According to r2SCANh, chalcopyrite CdSiAs2 has a computed least direct gap of 1.61 eV, a computed band gap with spin-orbit coupling of 1.57 eV, a density of 5.07 g/cm³ and an energy above competing phases of -52 meV/atom. Experiment gives it a band gap of 1.55 eV (chalcopyrite, 298 K, direct), a band gap of 1.55 eV (chalcopyrite, at Γ) and a density of 5.12 g/cm³ (chalcopyrite, 298 K, X-ray).
At the HSE06 with spin-orbit coupling where it matters, averaged at 300 K, over all directions level, BaS3 in P-421m, no. 113 shows a mean hole mass in HSE06 of 1.63 mₑ.
At the r2SCAN meta-GGA level, Ca3GeN3 in R-3 shows a density of 3.45 g/cm³, an energy above competing phases of -3 meV/atom and a cohesive energy of 4.49 eV/atom.
According to r2SCAN+rVV10, Nb5Te2 in I4/mmm, no. 139 (metal: Li) has a reduction limit against Li of 1.24 V and a capacity for Li of the first step of reduction of 149 mAh/g.
According to r2SCAN+U+rVV10, γ-Fe2WO6 has a net moment of 0.00 μB per atom.
At the r2SCAN meta-GGA level, 1T-MnSe2 shows a density of 5.32 g/cm³, an energy above competing phases of -30 meV/atom, a cohesive energy of 3.44 eV/atom and a states at Fermi level of 0.25 per eV per atom.
At the the study of a defect (r2SCAN, against HSE06's band edges, with one trapped carrier's self-interaction removed) level, a Lu dopant on a Ti site in PX-phase PbTiO3 shows a defect's formation energy in mid-gap, under the growth that favours it of 0.73 eV.
According to r2SCAN+rVV10, Pb4Sn11VTe16(20-1) in Cm, no. 8 has a surface energy of 0.35 J/m².